Formula & Symmetry & Functional & Incompressibility [GPa] \\
\hline
ordered Ga0.2Al0.8N & Immm & DFT (PBEsol) & 258 \\
WNb & P4/nmm & DFT (r2SCAN) & 239 \\